DFT results

Compound & Symmetry & Case & Method & Result \\
\hline
Ti2GaC MAX phase & P63/mmc & - & G₀W₀@r²SCAN & τ$_{e}$ at 2 eV (G₀W₀) 6.9 fs; G0W0 electron inelastic mean free path at 2 eV 2.21 nm; G0W0 electron inelastic mean free path at 5 eV 0.5 nm; G0W0 hole lifetime at 2 eV 6.5 fs; inelastic scattering length of holes at 2 eV in the G0W0 approximation 2.8 nm \\
HfGe2 & Cmcm & - & G₀W₀@r²SCAN & τ$_{e}$ at 2 eV (G₀W₀) 15.1 fs; G0W0 electron inelastic mean free path at 2 eV 7.9 nm; G0W0 electron inelastic mean free path at 5 eV 1.4 nm; G0W0 hole lifetime at 2 eV 17.8 fs; inelastic scattering length of holes at 2 eV in the G0W0 approximation 11.0 nm \\
YCo$_{2}$Ga$_{3}$ & Cmcm & - & G₀W₀@r²SCAN & τ$_{e}$ at 2 eV (G₀W₀) 5.2 fs; G0W0 electron inelastic mean free path at 2 eV 1.82 nm; G0W0 electron inelastic mean free path at 5 eV 0.7 nm; G0W0 hole lifetime at 2 eV 3.0 fs; inelastic scattering length of holes at 2 eV in the G0W0 approximation 0.3 nm \\
Na$_{3}$Sr$_{3}$Zn & Imm2 & - & G₀W₀@r²SCAN & τ$_{e}$ at 2 eV (G₀W₀) 2.63 fs; G0W0 electron inelastic mean free path at 2 eV 0.8 nm; G0W0 electron inelastic mean free path at 5 eV 0.2 nm; G0W0 hole lifetime at 2 eV 1.7 fs; inelastic scattering length of holes at 2 eV in the G0W0 approximation 0.8 nm \\
SrCu$_{2}$Sn$_{2}$ & C2/m & - & G₀W₀@r²SCAN & τ$_{e}$ at 2 eV (G₀W₀) 13.0 fs; G0W0 electron inelastic mean free path at 2 eV 7.7 nm; G0W0 electron inelastic mean free path at 5 eV 1.9 nm; G0W0 hole lifetime at 2 eV 7.3 fs; inelastic scattering length of holes at 2 eV in the G0W0 approximation 2.9 nm \\
ScCoRu & Imma & - & G₀W₀@r²SCAN & τ$_{e}$ at 2 eV (G₀W₀) 5.8 fs; G0W0 electron inelastic mean free path at 2 eV 1.3 nm; G0W0 electron inelastic mean free path at 5 eV 0.5 nm; G0W0 hole lifetime at 2 eV 4.3 fs; inelastic scattering length of holes at 2 eV in the G0W0 approximation 1.3 nm \\
LiTa2Se4 & Pnnm & start: r²SCAN & G₀W₀@r²SCAN & τ$_{e}$ at 2 eV (G₀W₀) 10.7 fs; G0W0 electron inelastic mean free path at 2 eV 3.1 nm; G0W0 hole lifetime at 2 eV 5.8 fs; inelastic scattering length of holes at 2 eV in the G0W0 approximation 1.8 nm; G0W0 electron inelastic mean free path at 5 eV 0.8 nm \\
Ba$_{2}$TaS$_{4}$ & I4/mmm & - & G₀W₀@r²SCAN & τ$_{e}$ at 2 eV (G₀W₀) 1.81 fs; G0W0 electron inelastic mean free path at 2 eV 0.8 nm; G0W0 electron inelastic mean free path at 5 eV 1.1 nm; G0W0 hole lifetime at 2 eV 7.8 fs; inelastic scattering length of holes at 2 eV in the G0W0 approximation 1.6 nm \\
BaMg$_{4}$Pd & Pmma & - & G₀W₀@r²SCAN & τ$_{e}$ at 2 eV (G₀W₀) 4.8 fs; G0W0 electron inelastic mean free path at 2 eV 1.7 nm; G0W0 electron inelastic mean free path at 5 eV 0.6 nm; G0W0 hole lifetime at 2 eV 3.4 fs; inelastic scattering length of holes at 2 eV in the G0W0 approximation 1.6 nm \\
Tc$_{2}$Si & Pnma & start: r²SCAN & G₀W₀@r²SCAN & τ$_{e}$ at 2 eV (G₀W₀) 4.6 fs; G0W0 electron inelastic mean free path at 2 eV 1.1 nm; G0W0 hole lifetime at 2 eV 3.9 fs; inelastic scattering length of holes at 2 eV in the G0W0 approximation 1.0 nm; G0W0 electron inelastic mean free path at 5 eV 0.8 nm \\
Ni2Se3 & P-31c & - & G₀W₀@r²SCAN & τ$_{e}$ at 2 eV (G₀W₀) 2.3 fs; G0W0 electron inelastic mean free path at 2 eV 0.6 nm; G0W0 electron inelastic mean free path at 5 eV 1.5 nm; G0W0 hole lifetime at 2 eV 4.7 fs; inelastic scattering length of holes at 2 eV in the G0W0 approximation 0.39 nm \\
CsPdSn & Pnma & - & G₀W₀@r²SCAN & τ$_{e}$ at 2 eV (G₀W₀) 8.0 fs; G0W0 electron inelastic mean free path at 2 eV 2.5 nm; G0W0 electron inelastic mean free path at 5 eV 0.9 nm; G0W0 hole lifetime at 2 eV 7.0 fs; inelastic scattering length of holes at 2 eV in the G0W0 approximation 1.5 nm \\